Computed values

At the detailed balance with unit sticking on optB88-vdW//rev-vdW-DF2 level, SiI4(ads) on Si-terminated MoSi2(112), tetragonal phase (remark: the same calculation in rev-vdW-DF2 missed its lab check on binding energies; an adsorbate has partly split; some starts fell apart, so it may be short-lived) shows a log10 of the thermal desorption rate constant k_des in s⁻¹ at 200 °C of -6.2, a log10 of the thermal desorption rate constant k_des in s⁻¹ at 300 °C of -2.4 and a log10 of the thermal desorption rate constant k_des in s⁻¹ at 400 °C of 0.3.

According to detailed balance with unit sticking on RPBE//rev-vdW-DF2, CH3CCH adsorbed on the (110) facet of Al3Ta with Al as the terminating layer (remark: the same calculation in rev-vdW-DF2 missed its lab check on binding energies) has a log10 of the thermal desorption rate constant k_des in s⁻¹ at 200 °C of 7.9, a log10 of the thermal desorption rate constant k_des in s⁻¹ at 300 °C of 9.5 and a log10 of the thermal desorption rate constant k_des in s⁻¹ at 400 °C of 10.6.

At the detailed balance with unit sticking on optB88-vdW//rev-vdW-DF2 level, SiCl3CH3 adsorbed on the Mo(110) surface (remark: the same calculation in rev-vdW-DF2 missed its lab check on binding energies) shows a log10 of the thermal desorption rate constant k_des in s⁻¹ at 200 °C of 8.7, a log10 of the thermal desorption rate constant k_des in s⁻¹ at 300 °C of 9.9 and a log10 of the thermal desorption rate constant k_des in s⁻¹ at 400 °C of 10.7.

At the detailed balance with unit sticking on optB88-vdW//rev-vdW-DF2 level, SiF3N(CH3)2* on TiSi2(131) (C54 phase, Si/Ti termination, cell with a < b < c) (remark: the same calculation in rev-vdW-DF2 missed its lab check on binding energies) shows a log10 of the thermal desorption rate constant k_des in s⁻¹ at 200 °C of 6.0, a log10 of the thermal desorption rate constant k_des in s⁻¹ at 300 °C of 8.1 and a log10 of the thermal desorption rate constant k_des in s⁻¹ at 400 °C of 9.5.

According to detailed balance with unit sticking on optB88-vdW//rev-vdW-DF2, adsorbed CH3CH(CH3)CH3 on Al/Ir-terminated IrAl(110) (remark: the same calculation in rev-vdW-DF2 missed its lab check on binding energies) has a log10 of the thermal desorption rate constant k_des in s⁻¹ at 200 °C of 9.9, a log10 of the thermal desorption rate constant k_des in s⁻¹ at 300 °C of 10.8 and a log10 of the thermal desorption rate constant k_des in s⁻¹ at 400 °C of 11.4.

According to detailed balance with unit sticking on r2SCAN+rVV10//rev-vdW-DF2, AlBr2I adsorbed on the (110) facet of Al3Ti with Al as the terminating layer (remark: the same calculation in rev-vdW-DF2 missed its lab check on binding energies) has a log10 of the thermal desorption rate constant k_des in s⁻¹ at 200 °C of -6.8, a log10 of the thermal desorption rate constant k_des in s⁻¹ at 300 °C of -2.6 and a log10 of the thermal desorption rate constant k_des in s⁻¹ at 400 °C of 0.3.

At the detailed balance with unit sticking on rev-vdW-DF2 level, SiH3OC(CH3)(CHC(CH3)(O)) adsorbed on the Rh (211) facet (remark: this method missed its lab check on binding energies; a lower, chelated state may have been missed) shows a log10 of the thermal desorption rate constant k_des in s⁻¹ at 200 °C of -6.4, a log10 of the thermal desorption rate constant k_des in s⁻¹ at 300 °C of -2.1 and a log10 of the thermal desorption rate constant k_des in s⁻¹ at 400 °C of 1.0.

At the detailed balance with unit sticking on rev-vdW-DF2 level, Al(CH3CH(CH2)CH3)2(EtCp) adsorbed on Al-terminated RuAl(100) (remark: this method missed its lab check on binding energies) shows a log10 of the thermal desorption rate constant k_des in s⁻¹ at 200 °C of -1.3, a log10 of the thermal desorption rate constant k_des in s⁻¹ at 300 °C of 2.5 and a log10 of the thermal desorption rate constant k_des in s⁻¹ at 400 °C of 5.0.

At the detailed balance with unit sticking on RPBE//rev-vdW-DF2 level, WI4 adsorbed on the W(110) surface (remark: the same calculation in rev-vdW-DF2 missed its lab check on binding energies; some starts fell apart, so it may be short-lived) shows a log10 of the thermal desorption rate constant k_des in s⁻¹ at 200 °C of -31.7, a log10 of the thermal desorption rate constant k_des in s⁻¹ at 300 °C of -23.0 and a log10 of the thermal desorption rate constant k_des in s⁻¹ at 400 °C of -16.9.

At the detailed balance with unit sticking on rev-vdW-DF2 level, Ni(Me-amd)2 adsorbed on Ni(111) (Me-amd: N,N'-dimethylacetamidinate) (remark: this method missed its lab check on binding energies) shows a log10 of the thermal desorption rate constant k_des in s⁻¹ at 200 °C of -11.2, a log10 of the thermal desorption rate constant k_des in s⁻¹ at 300 °C of -5.0 and a log10 of the thermal desorption rate constant k_des in s⁻¹ at 400 °C of -0.6.

According to detailed balance with unit sticking on r2SCAN+rVV10//rev-vdW-DF2, cyclo-[C(C(CH2)(CH3))CHCHC(CH3)CHCH] on Ru(0001) (remark: the same calculation in rev-vdW-DF2 missed its lab check on binding energies) has a log10 of the thermal desorption rate constant k_des in s⁻¹ at 200 °C of -28.8, a log10 of the thermal desorption rate constant k_des in s⁻¹ at 300 °C of -20.2 and a log10 of the thermal desorption rate constant k_des in s⁻¹ at 400 °C of -14.2.

According to detailed balance with unit sticking on rev-vdW-DF2, CHCF adsorbed on the Ir(111) surface (remark: this method missed its lab check on binding energies) has a log10 of the thermal desorption rate constant k_des in s⁻¹ at 200 °C of -21.6, a log10 of the thermal desorption rate constant k_des in s⁻¹ at 300 °C of -14.8 and a log10 of the thermal desorption rate constant k_des in s⁻¹ at 400 °C of -10.1.